DFT results

PBEsol predicts that a monoclinic Zn4Ag(0 0 1) slab [C2/m] (film 5.5 angstroms in thickness) has a γ_surf of 1.13 J/m^2.
LDA gives the (11-20) surface of MgZn3Te4 [P3m1] (6.5 Å film) (remark: doubtful: it includes the strain energy of another functional's geometry) a γ_surf of 0.41 J/m^2.
r2SCAN+SOC predicts that a tetragonal AgAuZr2(1 1 0) slab [P4mm] (film 7.4 angstroms in thickness) has a γ_surf of 1.59 J/m^2.
HSEsol gives a cubic Sn2Ir(3 1 1) slab [Fm-3m] (film 5.7 angstroms in thickness) (remark: doubtful: it includes the strain energy of another functional's geometry) a γ_surf of 1.39 J/m^2.
PBEsol predicts that a triclinic V2CuO6(1 1 0) slab [P-1] (film 6.4 angstroms in thickness) has a γ_surf of 0.50 J/m^2.
PBEsol predicts that the (101) surface of MgV2Rh3 [P4/mmm] (10.9 Å film) has a γ_surf of 2.26 J/m^2.
MACE-MPA-0 (machine-learned potential) gives a monoclinic Ga2Ru2La2C(1 0 0) slab [C2/m] (film 12.9 angstroms in thickness) a γ_surf of 1.51 J/m^2.
PBEsol predicts that a monoclinic Cd2OS(0 1 0) slab [Cm] (film 5.8 angstroms in thickness) has a γ_surf of 0.56 J/m^2.